Computed values

Bi substituting for Si (site 1 of 3) in Co6HfZr2Si6 (I4/mmm) (4.17% Bi) was studied in SCAN+rVV10, where its near-Fermi-level density of states (DOS, window half-width ≈ 0.4 eV) equals 0.495 states/eV per atom.
Neutral H_i in Co4Ir (I4/mmm, no. 139) (25-atom cell) was studied in GGA-PBEsol, where its near-Fermi-level density of states (DOS, window half-width ≈ 0.4 eV) equals 1.275 states/eV per atom, its spin polarization near the Fermi level equals -28.49 %, its total magnetization of the cell equals 29.11 μ_B and its maximum atom-resolved spin moment equals 1.702 μ_B.
Neutral V_Ta (site 3 of 3) in ordered TaAs0.4P0.6 (P-6m2, no. 187) (30-atom cell) was studied in r2SCAN+SOC, where its near-Fermi-level density of states (DOS, window half-width ≈ 0.4 eV) equals 0.428 states/eV per atom.
Neutral V_Te (6-fold site) in Pd2Te3 (R-3m, no. 166) (35-atom cell) was studied in r²SCAN, where its near-Fermi-level density of states (DOS, window half-width ≈ 0.4 eV) equals 0.542 states/eV per atom.